{"compound": "VSi2 contact to CdSe (0001)", "method": "r2SCAN", "interface energy [J m-2]": 1.47}
{"compound": "Gd contact to SiGe (001)", "method": "r2SCAN", "interface energy [J m-2]": -2.63}